First-principles data

1. AlCuPt2 (P4/mmm), As incorporated on the Al sublattice, 1 in every 8 substituted: PET-OMat-S (machine-learned potential) substitution energy 2.53 eV